DFT results

formula & symmetry & system & functional & remark & result \\
\hline
Mg$_5$CaAs$_4$ & No. 164 & (11$\bar{2}$0) face, film thickness 8.6 Å & HSE06 & - & calculated band gap 1.52 eV \\
Ag$_3$Zr$_4$ & No. 139 & (100) face, film thickness 6.7 Å & HSE06 & - & calculated band gap 0.00 eV \\
CuUSb$_2$ & No. 129 & (100) face, film thickness 4.3 Å & LDA & doubtful: it includes the strain energy of another functional's geometry & surface energy 1.09 J/m2 \\
Au$_2$RhY & No. 119 & neutral rhodium-on-gold antisite (Rh$_{Au}$) (site 2 of 2), periodic cell with 32 atoms & TASK & - & density of states within about 0.4 eV of the Fermi level 0.447 states/eV per atom \\
Ga$_5$InAs$_3$Sb$_3$ & No. 8 & substitutional mercury impurity at the gallium site (Hg$_{Ga}$) (site 4 of 5), with 20% mercury & HSE06 & - & calculated gap between filled and empty levels 0.000 eV \\
W$_2$Ta$_5$ & No. 166 & neutral vacancy on the tungsten sublattice (V$_{W}$), 28-atom cell, W-rich growth conditions & r2SCAN+SOC & doubtful: it includes the strain energy of another functional's geometry & formation energy 3.30 eV \\
Pt$_{12}$Mg$_3$Ge & No. 123 & neutral platinum-on-magnesium antisite (Pt$_{Mg}$) (site 1 of 2), periodic cell with 32 atoms & HSE06 & - & density of states within about 0.4 eV of the Fermi level 0.598 states/eV per atom \\
UAgLiF$_8$ & No. 119 & - & HISS & - & volume 15.3 Å³/atom \\
rhombohedral diantimony tritelluride & - & substitutional niobium impurity at the antimony site (Nb$_{Sb}$), 1 out of 14 & r2SCAN+rVV10 & - & lattice constant a 4.274 Å; lattice constant c 30.79 Å; mean distance from the doped site to its 6 nearest neighbours 2.877 Å; change in volume per atom -0.994 % \\
Cr$_3$Mo$_4$ & No. 139 & (100) face, film thickness 4.5 Å & r2SCAN+rVV10 & - & work function 4.08 eV \\
TiRuIrAl & F-43m & (110) surface, 6.4 Å film & LDA & - & work function 4.86 eV \\
full-Heusler FeCo$_2$Si & - & substitutional iridium impurity at the cobalt site (Ir$_{Co}$), 1 out of 16 & r2SCAN & - & density of states within about 0.4 eV of the Fermi level 0.386 states/eV per atom; spin polarisation near the Fermi level -26.85 %; net spin moment of the cell 47.54 μB; largest spin moment on one atom 3.157 μB \\
Ni$_4$IrCa$_2$Sb$_3$ & No. 21 & substitutional copper impurity at the nickel site (Cu$_{Ni}$) (site 3 of 3), 1 out of 12 & HSE06 & doubtful: it includes the strain energy of another functional's geometry & substitution energy 0.09 eV \\
Ba3Ti2O6 & I4/mmm & Cd substituting for Ti, 1 in 6 & HSE06 & - & substitution energy 2.76 eV \\
Pt$_3$RhBa$_8$ & No. 166 & neutral barium interstitial (Ba$_{i}$), periodic cell with 24 atoms & r2SCAN & - & largest shift of a host atom 0.376 Å \\
C14 Ir$_2$Mg & - & (10$\bar{1}$0) face, film thickness 13.4 Å & HISS & - & work function 4.15 eV \\